We ran r2SCAN+rVV10 on Bi3GaS3Te3 in Pm, No. 6 and found that its mean distance from the Ga site to its 6 nearest neighbours is 2.894 Å.
We ran evGW0@PBEsol on Ga3AlPAs3 in Pmm2, No. 25 and found that its calculated smallest direct gap is 1.919 eV.